Computed values

Q: What does PBEsol give for Sn3HfSe8 (space group Pmmm) (remark: doubtful)?
A: The DOS near EF (about ±0.4 eV) is 0.320 states/eV per atom.

Q: What does LAK give for In3Cu2Au (space group P-3m1)?
A: The DOS near EF (about ±0.4 eV) is 0.421 states/eV per atom.

Q: What does LDA give for Ni2Co3Si10 (space group C2/m) (-1% uniaxial deformation along [001])?
A: The DOS near EF (about ±0.4 eV) is 0.212 states/eV per atom.

Q: What does PBE give for Ti3Ge2Si (space group P63/mmc)?
A: The DOS near EF (about ±0.4 eV) is 0.387 states/eV per atom.

Task: estimate the r²SCAN result for Ti5ZrN6 (space group C2/m) (+1.2% uniaxial deformation along [010]).
Answer: DOS near EF (about ±0.4 eV) 0.392 states/eV per atom

Task: estimate the LDA result for Sn3In5Au3Sb (space group Amm2).
Answer: DOS near EF (about ±0.4 eV) 0.413 states/eV per atom

Q: What does PBEsol give for ordered W0.75Mo0.25 (space group P-1)?
A: The DOS near EF (about ±0.4 eV) is 0.522 states/eV per atom and the E − E(P2/m ordering) is -1.148 meV atom⁻¹.

Q: What does PBE give for Pd6GeSi5 (space group Pmm2) (lattice fixed to that of Ni6GeSi5)?
A: The DOS near EF (about ±0.4 eV) is 0.207 states/eV per atom.

Task: estimate the LDA result for Ta3WMo4N4 (space group P4mm) (-1.5% biaxial strain in the (001) plane).
Answer: DOS near EF (about ±0.4 eV) 0.290 states/eV per atom

Task: estimate the r²SCAN result for TiV2HfSi8 (space group Cm) (biaxial ε∥ = -0.5%, (001) plane).
Answer: DOS near EF (about ±0.4 eV) 0.407 states/eV per atom, strain energy 0.519 meV atom⁻¹ and mean biaxial stress (tension positive) -1.185 GPa

Q: What does r²SCAN give for ZrNb3O8 (space group Cmmm) ((010) in-plane biaxial strain of +3.6%, no out-of-plane cell relaxation) (remark: doubtful: the average over energy may be far from the value at the Fermi level itself, and can even change the other way)?
A: The DOS near EF (about ±0.4 eV) is 0.863 states/eV per atom.

Task: estimate the AM05 result for Ni7Ge2Si2 (space group P3m1) (under 8 GPa).
Answer: DOS near EF (about ±0.4 eV) 0.492 states/eV per atom

Task: estimate the rev-vdW-DF2 result for Pd4SnTe5Se5 (space group P3m1) (-2.25% uniaxial deformation along [1-100]).
Answer: DOS near EF (about ±0.4 eV) 0.500 states/eV per atom, strain energy 2.298 meV atom⁻¹ and uniaxial stress (+ tensile, − compressive) -1.256 GPa

Q: What does LDA give for ordered PtGe0.125Si0.875 (space group Cm) (biaxial ε∥ = +1%, (010) plane)?
A: The DOS near EF (about ±0.4 eV) is 0.270 states/eV per atom.

Task: estimate the PBEsol result for La2CuO4 (lanthanum cuprate) (space group Cmce).
Answer: DOS near EF (about ±0.4 eV) 0.153 states/eV per atom

Task: estimate the WC result for BaSr2Nb3O9 (space group P-3m1).
Answer: DOS near EF (about ±0.4 eV) 0.245 states/eV per atom

Q: What does PBE give for Mo3Ti3Hf2N8 (space group Pm) (under 15 GPa)?
A: The DOS near EF (about ±0.4 eV) is 0.374 states/eV per atom.

Task: estimate the r²SCAN result for ReWO6 (space group Pmma) ([100] axis strained by +3%, remaining dimensions unchanged).
Answer: DOS near EF (about ±0.4 eV) 0.138 states/eV per atom

Task: estimate the LDA result for Co3TaTi2 (space group Cm).
Answer: DOS near EF (about ±0.4 eV) 1.014 states/eV per atom

Task: estimate the PBE result for monoclinic Ni4B3 (biaxial ε∥ = +2%, (001) plane).
Answer: DOS near EF (about ±0.4 eV) 0.435 states/eV per atom, strain energy 8.712 meV atom⁻¹ and mean biaxial stress (tension positive) 7.555 GPa

Q: What does PBE give for Pb7Zr10 (space group P-31m)?
A: The DOS near EF (about ±0.4 eV) is 0.678 states/eV per atom.

Q: What does LDA give for fct PtCo (spin polarisation off)?
A: The DOS near EF (about ±0.4 eV) is 2.205 states/eV per atom.

Q: What does LDA give for Fe5B2Si (space group I4/mcm) (biaxial ε∥ = -1.6%, (001) plane)?
A: The DOS near EF (about ±0.4 eV) is 0.914 states/eV per atom, the spin polarization around the Fermi energy is -40.27 % and the largest local spin magnetic moment μ_spin is 1.840 Bohr magnetons.

Q: What does r²SCAN give for NbV2TiO8 (space group Pm) (biaxial ε∥ = +2%, (010) plane)?
A: The DOS near EF (about ±0.4 eV) is 0.237 states/eV per atom, the spin polarization around the Fermi energy is 98.19 % and the largest local spin magnetic moment μ_spin is 1.439 Bohr magnetons.